First-principles data

compound; space group; case; theory; remark; result
interstitial O in amorphous In2O3; -; at a site where it rests at charge 0 as a peroxide ion, with O bonded to In at 2.13 Å, and O bonded to In at 2.11 Å, In at 2.17 Å, Fermi level at the conduction band minimum, against ½O2; HISS; "a learned potential made the glass; not checked against measurements, and a related check on crystals missed; a single hole may be bound too weakly; one site in one model; includes a lasting rearrangement of the glass"; formation energy in charge state -1 0.34 eV
the aqueous cleavage of the Si-N bond of Si(NH2)2-NH in the ring Si(NH2)2NH(SiH2NH) (a cluster model of silicon nitride) by HF2⁻; -; 3 further explicit waters, etchant at 1 mol/L, associative path; ωB97M-V/SMD//B3LYP-D4; "this method missed its lab check; in ωB97M-V/SMD it lies below a neighboring minimum, so is no barrier from that side"; Gibbs free energy of TS2 (Si–N bond cleavage) relative to the separated reactants at 25 °C -48.4 kJ/mol
MoCl4(ads) on Si-precovered Mo(110) with an Si areal density of 10.7 × 10^14 cm⁻²; -; supercell area of 1.12 nm²; r2SCAN+rVV10//rev-vdW-DF2; "the same calculation in rev-vdW-DF2 missed its lab check on clean surfaces; an adsorbed state may be short-lived; it may split as it lands"; E_ads − E_ads(clean surface), positive if weaker 3.44 eV
gaseous Me2SO2; -; name: dimethyl sulfone; ωB97M-V//ωB97X-D3(BJ); "not checked against measurements; the ion is at best metastable; a dipole-bound anion wouldn't show in this basis"; adiabatic EA (anion relaxes to weakly associated fragments) -0.41 eV
gas-phase dissociative electron attachment e⁻ + GaCl3(NHMe2) → GaCl2(NHMe2)⁻ + Cl; -; -; B2GP-PLYP-D3(BJ)//ωB97X-D3(BJ); not checked against measurements; thermodynamic threshold energy at 0 K 2.35 eV
aq. reaction producing H2O + Ge(OH)4 from H2O2 + GeH(OH)3; -; undissociated species, c = 1 mol/L, pure H2O as implicit solvent only; PBE0-D3(BJ)/SMD//B3LYP-D4; checked against only a few measurements; free-energy change ΔG from reactants to products at 25 °C -368.6 kJ/mol
gas-phase reaction CH3C(CH2)NH2 → CH2C(CH2)NH2 + H; -; -; PBE0-D3(BJ); not checked against measurements; "molar reaction enthalpy at 298 K 359.9 kJ/mol; molar reaction entropy at 298 K, 1 bar 110 J/(mol K)"
wurtzite GaN; -; H_i migration, path: the lowest for long-range travel within one plane, charge +1; r2SCAN; not checked against measurements; migration energy barrier 1.01 eV
the aqueous cleavage of the Si-C bond of Si(OH)F2-CH2SiH3 (a cluster model of SiC or SiCO) by HF2⁻; -; 3 further explicit waters, etchant at 1 mol/L, associative path; B3LYP-D4/C-PCM; "this method missed its lab check; B3LYP-D4 and ωB97M-V disagree, so the saddle may be misplaced"; Gibbs free energy rise ΔG (25 °C, between the two barrier-defining points of ωB97M-V) 144.1 kJ/mol
missing O atom near the interface of an Al2O3 film on Al0.25Ga0.75N(0001); -; 1.7 Å into amorphous Al2O3 from interface 2 (N face, (000-1), of Al0.25Ga0.75N), site bonded to 3 Al; HSE06; "one site in one model; the defect moves or rebonds away from this site"; "spin-only total magnetic moment of the supercell, charge state 0 0.00 Bohr magnetons; shortest Al···Al separation across the vacancy, charge state 0 3.37 Å"
α-Al2O3; #167; complex of a substitutional C impurity at the Al site and a vacancy on the Al sublattice, charge +3, spin 5/2, about C1 symmetry, nucleus: Al with 6 O at 1.83 to 2.00 Å, 1.98 Å from the atom with the most spin; HSE06; the isotropic part lacks core polarization; "²⁷Al isotropic hyperfine coupling constant -7.83 MHz; axial hyperfine coupling constant b of ²⁷Al with A∥ = a + 2b 0.08 MHz"
SiOCH model surface of methylated a-SiO2 (2.8 Si-CH3/nm², 1.4 OH/nm²); -; reaction OH* + aniline → NHPh* + H2O, surface cell area 1.45 nm²; r2SCAN+rVV10; "this method missed its lab check on barriers; one patch of a glass that a learned potential made; the slab may have a lower form"; "activation energy from the adsorbed state 1.76 eV; ΔE_TS (vs. separated reactants) 0.83 eV"
SiO2 on Si(001) under 1.5% biaxial tension; -; "O atom (bonded to 2 Si at 1.65 to 1.66 Å with an angle of 142°; 0.3 Å into the Si from the interface) in a stack"; HSE06; one small model of the interface; ground-state O partial charge from intrinsic atomic orbitals -0.88 e
NH3 adsorbed on TiN(111), with a full layer of O in the places of the next N; -; coverage 1.08 per nm², intact; vdW-DF2; "the slab relaxes otherwise than in r2SCAN+rVV10; an idealized termination"; shortest N_ads–Ti_surf bond distance 2.21 Å
the aqueous cleavage of the Ge-O bond of GeCl2(OH)-OGeH3 (a cluster model of GeO2) by water; -; 3 further explicit waters, in pure water, associative path; r2SCAN-D4/SMD//B3LYP-D4; "this method missed its lab check; in ωB97M-V/SMD it lies below a neighboring minimum, so is no barrier from that side"; G_rel of the 3rd TS (H transfer, T = 25 °C, zero at separated reactants) 9.9 kJ/mol
Cu2O(100) slab with 5.6 bridge-bonded OH per nm² (native Cu oxide model); -; "bis(ethylcyclopentadienyl)ruthenium adsorbed on a full inhibitor layer of butylphosphonic acid (bound by BuPO3H2 + OH* → PC4H10O3* + H2O; 5.6 per nm²), less one molecule per cell,, surface cell area 1.43 nm²"; r2SCAN+rVV10; "not checked against measurements; the reference layer relaxed to a lower form"; adsorption energy of the intact molecule, negative when bound -0.73 eV
CH3CH2O adsorbed on W(110); -; -; RPBE//rev-vdW-DF2; the same calculation in rev-vdW-DF2 missed its lab check; E_form (ref. CH4(g), H2O(g), H2(g)) 1.04 eV
H-precovered Si0.75Ge0.25(001)-(2×1), reaction site excepted, under −1.0% epitaxial strain to match Si; -; reaction SiHCl3(g) → SiHCl2* + Cl* (dissociative adsorption) at the two atoms of one dimer (bare Si and bare Si), 2.36 nm² supercell; ωB97M-V//r2SCAN+rVV10; "not checked against measurements; one random arrangement of the alloy"; "adsorption energy prior to reaction, negative for binding -0.46 eV; reaction energy from separated reactants to product -2.54 eV"
Si4O5N2/Si(001) interface; -; Si dangling bond (backed by three Si, a model of the Pb1 centre) near the interface, 1.0 Å into the Si from interface 2, total charge 0, reaction: Si-H + H′2 → Si-H′ + HH′; r2SCAN; "one path at one site in one model; an end point may not be fully relaxed; the same calculation in HSE06 missed its lab check"; "energy of the reaction's starting structure, taking the isolated uncharged passivated site plus H2 in vacuum as zero 0.44 eV; energy of the activated complex (ref. charge-neutral passivated site alone and free H2) 3.66 eV; energy of the reaction end point, taking the isolated charge-neutral passivated site plus H2(g) as zero 0.44 eV"
TiCl4 adsorbed on bare CoSi2(111), ending in a Si-Co-Si trilayer; -; coverage 0.91 per nm², intact; r2SCAN+rVV10; "not checked against measurements; at best metastable, as a reacted form is lower in r2SCAN+rVV10"; adsorption energy (negative if bound) -1.17 eV
Si-I; -; W substitutional; r2SCAN; may be far off, from a poor partition; "QTAIM charge of the W atom with the defect in the 0 charge state 0.18 e; QTAIM charge of the W atom with the defect in the -1 charge state 0.06 e"
reaction Al(CH3CH(CH2)CH3)3* + TiCpCl3* → Al(CH3CH(CH2)CH3)3Cl* + TiCpCl2* on Al-terminated Al3Ti(110); -; -; rev-vdW-DF2; this method puts whole depositions too far uphill; energy of reaction with all species adsorbed separately -0.95 eV
the gas-phase dissociative ionization e⁻ + SiCpH3 → SiH3⁺ + Cp + 2 e⁻; -; -; PBE0-D3(BJ)//ωB97X-D3(BJ); not checked against measurements; thermodynamic threshold energy at 0 K 11.08 eV
AlN(0001) with 3/4 ML NH2 and 1/4 ML NH3 on the top-layer Al atoms; -; reaction N-H* + HfCl4 → N-HfCl3* + HCl, surface cell area 1.00 nm²; rev-vdW-DF2//r2SCAN+rVV10; "not checked against measurements; the polar slab has an unscreened field"; "ΔE_rxn (separated reactants → adsorbed products) -0.97 eV; ΔE, separated reactants → separated products -0.55 eV; E_des of the gaseous product 0.42 eV"